- slab model of the orthorhombic Pca21 ZrO2 (100) surface (free-standing, 6 cation layers), bulk P along [001], NH3 surface density of 2 per 26 Å² on each of the two faces: r2SCAN+rVV10 (remark: not checked against measurements) out-of-plane distance between metal-ion layers 1 and 2, numbered from each free surface and averaged over the two 2.710 Å, out-of-plane distance between metal-ion layers 2 and 3, numbered from each free surface and averaged over the two 2.662 Å, out-of-plane distance between metal-ion layers 3 and 4, numbered from each free surface and averaged over the two 2.652 Å
- a free-standing (001) film of 6 cation layers cut from polar orthorhombic (Pca21) Hf0.5Zr0.5O2, polar axis c, Hf and Zr in alternate planes, with 2 HF taken up on each face per 26 Å² cell, faces named by its polarization as cut: r2SCAN+rVV10 (remark: not checked against measurements; the film left that phase as it relaxed, and what it became depends on the search) out-of-plane distance between metal-ion layers 1 and 2, numbered from the positively poled face 2.796 Å, out-of-plane distance between metal-ion layers 2 and 3, numbered from the positively poled face 2.331 Å, out-of-plane distance between metal-ion layers 3 and 4, numbered from the positively poled face 2.817 Å, out-of-plane distance between metal-ion layers 4 and 5, numbered from the positively poled face 2.332 Å, out-of-plane distance between metal-ion layers 5 and 6, numbered from the positively poled face 2.797 Å
- freestanding HfO2 membrane with (-111) faces and 5 cation layers, derived from the monoclinic P21/c polymorph, O adatoms bound as peroxide, 4 per 44 Å² on each surface: r2SCAN+rVV10 (remark: not checked against measurements) out-of-plane distance between metal-ion layers 1 and 2, numbered from each free surface and averaged over the two 3.151 Å, out-of-plane distance between metal-ion layers 2 and 3, numbered from each free surface and averaged over the two 3.128 Å